RPBE//r²SCAN+rVV10 predicts that the reaction H(surface) + 1/2 Cl2(g) → Cl(surface) + 1/2 H2(g) on diamond(100)-(2×1), with one H on each dimer atom, after replacing 7.9 H per nm² by Cl (1.01 nm² surface cell) (remark: r2SCAN+rVV10 missed its lab check on metals) has a mean reaction energy (from zero up to this coverage) of 0.25 eV. harmonic transition-state theory on optB88-vdW//rev-vdW-DF2 predicts that the conversion of adsorbed NiCl2 and adsorbed aluminum into adsorbed AlCl and adsorbed NiCl on Ni(111) (remark: the same calculation in rev-vdW-DF2 missed its lab check on barriers; the saddle is only one stage's, and another may be higher; a lower minimum lies just before the saddle; DFT didn't follow the whole path) has a log10 of the forward rate constant in s⁻¹ (200 °C, per site at unit coverages) of 13.0, a log10 of the forward rate constant in s⁻¹ (300 °C, per site at unit coverages) of 13.1 and a log10 of the forward rate constant in s⁻¹ (400 °C, per site at unit coverages) of 13.1. DFT-r2SCAN gives osmium (#194) (tensile loading in the [2-1-10] direction, uniaxial stress state) a transverse strain (perpendicular to the load and to [0001], at 1% tensile strain) of -0.2 %, a transverse strain (perpendicular to the load and to [0001], at 2.5% tensile strain) of -0.6 %, a transverse strain (perpendicular to the load and to [0001], at 5% tensile strain) of -1.2 %, a transverse strain (perpendicular to the load and to [0001], at 7.5% tensile strain) of -1.8 %, a transverse strain (perpendicular to the load and to [0001], at 10% tensile strain) of -2.5 % and a transverse strain (perpendicular to the load and to [0001], at 12.5% tensile strain) of -3.2 %. r²SCAN + Landauer transport gives Mg at the Σ13 (431)[-111] symmetric tilt grain boundary in fcc Cu (substituting for Cu, 3.07 solute atoms per nm²) (remark: this method missed its lab check on pure metals' clean boundaries; may not be converged) a specific resistance added to the clean boundary's of 0.001 fΩ m², a specific resistance of 0.142 fΩ m², a mean electron reflection probability of 14.1 % and a Landauer conductance per area of 0.9928 ×10¹⁵ S/m².